Simulation summary

formula  system  method  remark  quadrupole coupling C_Q of ²H [MHz]  field-gradient asymmetry η
amorphous In-Ga-Zn oxide (In:Ga:Zn = 10:1:1)  H atom (of a hydroxyl; nearest O at 0.974 and 2.29 Å; its O has In at 2.24 Å (which has 6 O), In at 2.28 Å (6 O), In at 2.36 Å (6 O)) at interstitial H (charge +1; as a hydroxyl; nearest metals In at 2.5 Å, In at 2.6 Å, In at 2.7 Å, In at 2.9 Å and In at 3.1 Å)  HSE06 on r2SCAN geometries  such values missed their lab check, which had only other elements; a learned potential made the glass; includes a lasting rearrangement of the glass  0.278  0.03
non-crystalline In–Ga–Zn oxide with [In]:[Ga]:[Zn] = 2:1:1  H atom (of a hydroxyl; nearest O at 0.969 and 2.32 Å; its O has Zn at 2.03 Å (which has 4 O), In at 2.21 Å (5 O), In at 2.38 Å (7 O)) at an O vacancy holding two H (charge +2; as one H on metal and a hydroxyl; the missing O was bonded to 3 In and 1 Zn; nearest metals Zn at 1.8 Å, In at 2.1 Å, In at 2.4 Å, In at 2.4 Å and Ga at 3.8 Å)  LAK on r2SCAN geometries  such values missed their lab check, which had only other elements; a learned potential made the glass  0.291  0.03